{"formula": "magnesium zinc oxide MgZnO₂", "sg": "P3m1, trigonal", "case": "P3m1 order with 33% unlike pairs", "xc": "PBE+D3", "remark": "doubtful: it includes the strain energy of another functional's geometry", "energy relative to the P3m1 order with 17% unlike pairs [meV/atom]": -5.885}